Within r²SCAN+rVV10, C15H12N10O2 (P-1, triclinic) is found to have a N 2p PDOS per atom integrated over occupied states of 3.3 and a band center ε_2p − E_VBM of occupied N states of -4.07 eV. Within r2SCAN, BaCa2(AsO4)2 (R-3, rhombohedral) is found to have an elastic shear modulus of 37.6 GPa, a modulus of elasticity in tension of 98.7 GPa, a Poisson ratio (ν) of 0.31, a density of 4.68 g cm⁻³, a bulk modulus (K) of 88.1 GPa and a Ranganathan–Ostoja-Starzewski anisotropy index of 1.5. BaSrCa2Se4 (P2/m, monoclinic) was studied in r²SCAN+rVV10 shifted to the HSE06 gap, where its n (E ∥ b, λ = 589 nm) equals 2.34, its RI at 589 nm (vibration direction 7° from a) equals 2.34 and its index of refraction at 589 nm almost perpendicular to the ab-plane equals 2.35. C15H17Cl2NO2 (P-1) was studied in r²SCAN+rVV10, where its ΔE(VB1–VB2) equals 0.08 eV. Within r²SCAN+rVV10 shifted to the HSE06 gap, RbCu2ZrCl8 (P-1, triclinic) is found to have a principal index of refraction at λ = 589 nm with vibration direction 22° from c of 1.71, a refractive index at 589 nm in a direction 38° from the b axis of 1.75 and a RI at 589 nm (vibration direction 14° from a) of 1.93. Within r²SCAN+rVV10, Cs2NbCl4F2 (C2/m) is found to have a m*_DOS (electrons) of 12 m0, a conduction-band effective DOS at 300 K of 9.9e+20 cm^-3, an E(next same-spin CB) − E(lowest CB) of 0.01 eV, a m_dh* of 13 m0, an effective density of states for holes at T = 300 K of 1.2e+21 cm^-3 and a ΔE to next VB (same spin) of 2.38 eV. LiScPd2 (P4/mmm, tetragonal) was studied in r2SCAN, where its ε_1 at 633 nm equals -5.1 and its imaginary part of the dielectric constant at a wavelength of 633 nm equals 14. Within r²SCAN+rVV10, CsPbInBr6 (P312, trigonal) is found to have a volume of 41.0 Å3/atom. Within r²SCAN shifted to the HSE06 gap + SOC, Na3LiI4 (Cmmm) is found to have a direct absorption edge (α = 1 μm⁻¹) of 4.55 eV, a calculated E_onset − E_g of 0.03 eV, a direct absorption edge (α = 10 μm⁻¹) of 5.53 eV, a direct absorption coefficient at 589 nm of 0.00 per μm and an ideal solar cell efficiency for a 0.5 μm thick absorber with direct absorption only of 0.0 %. Within r2SCAN, Zr4Co3Ga16 (P4/mmm, tetragonal) is found to have an imaginary part of the interband dielectric function at 3 eV of 20 and an imaginary part of the interband dielectric function at 5 eV of 12. Within r2SCAN, MgAg4Au5 (P4/mmm, tetragonal) is found to have a reflectivity (450 nm) of 60 %, a reflectivity (550 nm) of 81 %, a reflectivity (633 nm) of 86 % and a reflectivity (650 nm) of 86 %. Within r²SCAN+rVV10, Ba2BiSnS5 (Cmc21, orthorhombic) is found to have a partial DOS of Ba 5d states at E_F per eV and Ba atom of 0.055, a partial DOS of Bi 6s states at E_F per eV and Bi atom of 0.002, a partial DOS of Bi 6p states at E_F per eV and Bi atom of 0.56, a partial DOS of Sn 5s states at E_F per eV and Sn atom of 0.15, a partial DOS of Sn 5p states at E_F per eV and Sn atom of 0.074 and a partial DOS of S 3p states at E_F per eV and S atom of 0.082.